DFT (PBEsol) gives manganese(II) telluride (MnTe) (P63/mmc) (strained +2.25% in shear between [11-20] and [0001]) an average nearest-neighbor distance of 2.757 Å, a distance from manganese to the closest atom in its first coordination shell of 2.757 Å and a longest Mn bond length in the first coordination shell of 3.120 Å.

DFT (PBE) predicts that WMo2 (P-3m1) (lattice fixed to that of NbMo2) has an average nearest-neighbor distance of 2.767 Å and a ⟨d_NN⟩ (W site, 8-fold coordination) of 2.775 Å.

rVV10 predicts that VMoSSe3 (P3m1) (lattice fixed to that of WMoSSe3) has an average nearest-neighbor distance of 2.505 Å and a ⟨d_NN⟩ (V site, 6-fold coordination) of 2.516 Å.

DFT (PBE) gives LaYCr2O6 (R3) (+2% [0001] uniaxial strain, lateral dimensions fixed) an average nearest-neighbor distance of 2.055 Å, a distance from chromium to the closest atom in its first coordination shell of 1.984 Å and a longest Cr bond length in the first coordination shell of 2.011 Å.

r2SCAN meta-GGA gives Pb2TiSnO6 (Pmm2) (lattice fixed to that of Pb2ZrSnO6) an average nearest-neighbor distance of 2.070 Å and a ⟨d_NN⟩ (Ti site, 6-fold coordination) of 2.053 Å.

DFT (PBE) gives Y2O3 (Pbcn) (on the lattice of In2O3) an average nearest-neighbor distance of 2.174 Å and a ⟨d_NN⟩ (Y site, 6-fold coordination) of 2.229 Å.

r2SCAN meta-GGA gives silver tetrafluoroaurate (AgAuF4) (I4/mcm) ((001) in-plane biaxial strain of +2%, no out-of-plane cell relaxation) an average nearest-neighbor distance of 2.057 Å, a distance from silver to the closest atom in its first coordination shell of 2.528 Å and a longest Ag bond length in the first coordination shell of 2.528 Å.

r2SCAN+D3(BJ) gives ordered MoSe1.75Te0.25 (Cm) (+2% [001] uniaxial strain, lateral dimensions fixed) an average nearest-neighbor distance of 2.547 Å, a distance from tellurium to the closest atom in its first coordination shell of 2.701 Å and a longest Te bond length in the first coordination shell of 2.716 Å.

DFT (PBEsol) predicts that beryllium selenide (BeSe) (F-43m) (lattice fixed to that of BeS) has an average nearest-neighbor distance of 2.096 Å and a ⟨d_NN⟩ (Se site, 4-fold coordination) of 2.096 Å.

DFT (PBE) gives CaZnFe4O8 (R3m) (-4.5% [1-100] uniaxial strain, lateral dimensions fixed) (remark: doubtful: the cells may differ in a second way, such as a distortion that only some of them made, so their differences needn't come from the stated change) an average nearest-neighbor distance of 1.933 Å, a distance from iron to the closest atom in its first coordination shell of 1.883 Å and a longest Fe bond length in the first coordination shell of 2.253 Å.

PBE+D3(BJ) gives TiMoSe4 (P-6m2) (+1.5% [0001] uniaxial strain, lateral dimensions fixed) an average nearest-neighbor distance of 2.541 Å, a distance from molybdenum to the closest atom in its first coordination shell of 2.543 Å and a longest Mo bond length in the first coordination shell of 2.543 Å.

DFT (PBE) predicts that BeMn2S2Se (P3m1) (on the lattice of BeZn2S2Se) has an average nearest-neighbor distance of 2.247 Å and a ⟨d_NN⟩ (Mn site, 4-fold coordination) of 2.399 Å.

DFT (PBE) predicts that a sheet of Bi2Se3 (+3% biaxial strain in its plane) has an average nearest-neighbor distance of 2.949 Å, a z_max − z_min of the atomic positions of 6.815 Å, a distance from selenium to the closest atom in its first coordination shell of 2.903 Å and a longest Se bond length in the first coordination shell of 3.132 Å.

DFT (PBEsol) gives 14H-silicon carbide (P3m1) ((0001) in-plane biaxial strain of -3.6%, no out-of-plane cell relaxation) an average nearest-neighbor distance of 1.837 Å, a distance from carbon to the closest atom in its first coordination shell of 1.836 Å and a longest C bond length in the first coordination shell of 1.872 Å.

DFT (PBEsol) predicts that pyrite-type CdS2 (Pa-3) (+3% uniaxial strain along [111], other dimensions held) has an average nearest-neighbor distance of 2.288 Å, a distance from cadmium to the closest atom in its first coordination shell of 2.696 Å and a longest Cd bond length in the first coordination shell of 2.716 Å.

r2SCAN meta-GGA gives WTiRu2O8 (P2/m) (+1.5% uniaxial strain along [001], other dimensions held) an average nearest-neighbor distance of 1.951 Å, a distance from titanium to the closest atom in its first coordination shell of 1.933 Å and a longest Ti bond length in the first coordination shell of 2.017 Å.